Computed values

1. aluminium nitride, defect pair of aluminum-site magnesium and hydrogen in an interstitial position, charge +1, spin 1/2, about Cs symmetry, nucleus: H with 1 N at 1.03 Å, part of the defect, 4.31 Å from the atom with the most spin: DD-PBE0 on HSE06 geometries isotropic ¹H HFCC a_iso -0.40 MHz, ¹H anisotropic hyperfine constant b (A∥ = a + 2b) 0.81 MHz, integrated spin magnetization in the atom's Voronoi volume 0.000 electrons
2. cubic yttrium sesquioxide, defect pair of an yttrium vacancy defect and hydrogen in an interstitial position, charge -1, spin 1/2, on the Y site with 6 O at a mean 2.28 Å, about C1 symmetry, nucleus: H with 1 O at 0.97 Å, part of the defect, 3.84 Å from the atom with the most spin: DD-PBE0 on HSE06 geometries (remark: this charge is never the stable one) isotropic ¹H HFCC a_iso 0.00 MHz, ¹H anisotropic hyperfine constant b (A∥ = a + 2b) 1.35 MHz, integrated spin magnetization in the atom's Voronoi volume -0.001 electrons
3. θ-Al2O3 (space group C2/m), Mg on Al's site next to interstitial H, charge +1, spin 1/2, on the Al site with 6 O at a mean 1.93 Å, about C1 symmetry, nucleus: H with 1 O at 0.98 Å, part of the defect, 3.67 Å from the atom with the most spin: HSE06 (remark: HSE06, which gave the structure, may spread the hole too far) isotropic ¹H HFCC a_iso 0.03 MHz, ¹H anisotropic hyperfine constant b (A∥ = a + 2b) 1.27 MHz, integrated spin magnetization in the atom's Voronoi volume 0.000 electrons
4. baddeleyite (zirconium(IV) oxide), defect pair of oxygen-site chlorine and hydrogen in an interstitial position, charge -1, spin 1/2, on the O site with 3 Zr at a mean 2.09 Å, about C1 symmetry, nucleus: H with 2 Zr at 1.94 to 2.11 Å and 1 O at 2.20 Å, part of the defect, 3.52 Å from the atom with the most spin: HSE06 isotropic ¹H HFCC a_iso -0.10 MHz, ¹H anisotropic hyperfine constant b (A∥ = a + 2b) 1.35 MHz, integrated spin magnetization in the atom's Voronoi volume 0.009 electrons